| Formula | System | Method | Remark | Core-level Co 2p3/2 binding energy (from the Fermi level, calibrated to one measured line) [eV] |
|---|---|---|---|---|
| bare Co(0001) | surface Co atom (bonded to 9 Co, and to Al of the adsorbate; level with the adsorbate-free surface's top heavy atom; one of 3 alike) beside the adsorbed product of the step AlMe3 → AlMe2* + Me*, coverage 1.19 per nm² | RPBE ΔSCF on r²SCAN+rVV10 geometries | its lab check passed, but had no case like this; its calibration, in a metal, may not carry over; the product may have lower forms; about the mean of a spin-split line | 778.16 |